Calculated properties

In$_2$HfSiO$_7$ (space group Cm) (ε = +1.6% along [001], all other strain components zero) was studied in GW (G0W0 from HSE06), where its calculated minimum direct energy gap equals 5.167 eV. Within DFT-HSE06, Ti$_2$SiGeO$_8$ (space group I$\bar{4}$m2) (cell parameters taken from Hf$_2$SiGeO$_8$) is found to have a calculated minimum direct energy gap of 3.918 eV. As measured, Ag2ZnSiS4 (Pc) at ambient pressure has an optical gap of 3.28 eV. Ag2ZnSiS4 (space group Pc) (at 3 GPa) was studied in GLLB-SC, where its calculated minimum direct energy gap equals 3.512 eV. Pb5HgSe6 (space group C2/m) was studied in B3PW91, where its calculated minimum direct energy gap equals 1.647 eV. Experiment gives HgBr2 (Cmc21) at ambient pressure a band gap of 3.5 eV (end member of Hg(BrxI1-x)2). HgBr$_2$ (space group Cmc2$_1$) (under 3 GPa) was studied in GW (G0W0 from PBE), where its calculated minimum direct energy gap equals 2.425 eV. C$_6$H$_9$N$_5$Pd (space group P$\bar{1}$) (under 4 GPa) was studied in HSE06+D3(BJ), where its calculated minimum direct energy gap equals 4.375 eV. C$_{28}$H$_{30}$O$_2$S$_2$ (space group P$\bar{1}$) (under 1.5 GPa) was studied in HSE06+D3(BJ), where its calculated minimum direct energy gap equals 1.476 eV and its hole conductivity effective mass (directional harmonic mean) equals 1.771 m0. Within DD-PBE0, C$_{20}$H$_{10}$I$_8$O$_4$ (space group P$\bar{1}$) is found to have a calculated minimum direct energy gap of 3.589 eV. Pb3ZnSeTe3 (space group P3m1) was studied in DFT-HSE06, where its calculated minimum direct energy gap equals 1.652 eV and its median photon energy hν for optical transitions equals 4.223 eV. HfZrTi$_2$O$_8$ (space group P422) was studied in SCAN, where its calculated minimum direct energy gap equals 3.454 eV. Within DFT-HSE06, InAlSb$_2$ (space group R3m) (+2% biaxial strain in (0001), no Poisson relaxation) is found to have a calculated minimum direct energy gap of 0.737 eV. Cs$_4$CdZnGe$_2$ (space group C2/m) (cell parameters taken from Cs$_4$CdZnPb$_2$) was studied in DFT-PBEsol (remark: doubtful: the gap is so narrow that the bands may be crossed or inverted), where its calculated minimum direct energy gap equals 0.123 eV. Within rSCAN, MgAg$_2$GeSe$_4$ (space group I$\bar{4}$2m) is found to have a calculated minimum direct energy gap of 0.589 eV. Sc$_2$OS$_2$ (space group P4/nmm) was studied in HSEsol, where its calculated minimum direct energy gap equals 0.626 eV. When unstrained La2Sn2O7 (pyrochlore, Fd-3m) is measured, the band gap is 4.5 eV. Within DFT-HSE06, pyrochlore La$_2$Sn$_2$O$_7$ (ε = +3% along [110], all other strain components zero) is found to have a calculated minimum direct energy gap of 4.136 eV, a strain-induced change in total energy of 10.30 meV per atom and a uniaxial normal stress (compression negative) of 7.954 GPa. C$_7$H$_3$F$_2$P (space group P2$_1$/m) was studied in evGW0@r2SCAN, where its calculated minimum direct energy gap equals 5.227 eV. Be3ZnS2Te2 (space group P3m1) was studied in DFT (LDA), where its calculated minimum direct energy gap equals 0.788 eV. NaAgZnSnS$_4$ (space group I$\bar{4}$) was studied in rSCAN, where its calculated minimum direct energy gap equals 1.358 eV. Sc$_4$N$_2$Te$_3$ (space group Pnma) (+3% [100] uniaxial strain) was studied in r2SCANh, where its calculated minimum direct energy gap equals 1.802 eV. As measured, unstrained MgF2 (P42/mnm) has a band gap of 12.0 eV. Within rev-vdW-DF2, rutile MgF$_2$ (space group P4$_2$/mnm) (under biaxial strain of +2% in the (110) plane) is found to have a calculated minimum direct energy gap of 6.867 eV. SnPt2Se6 (space group C2/m) was studied in HSE06+D3(BJ), where its calculated minimum direct energy gap equals 1.547 eV. CaZrO$_3$ (space group Amm2) (cell parameters taken from PbZrO$_3$) was studied in M05-2X, where its calculated minimum direct energy gap equals 8.540 eV and its median photon energy hν for optical transitions equals 12.77 eV. WMo2Se4Te2 (space group P-6m2) was studied in HSE12, where its calculated minimum direct energy gap equals 0.947 eV. Within DFT-HSE06, KScS$_2$ (space group P6$_3$/mmc) is found to have a calculated minimum direct energy gap of 3.701 eV and a hole conductivity effective mass (directional harmonic mean) of 0.569 m0.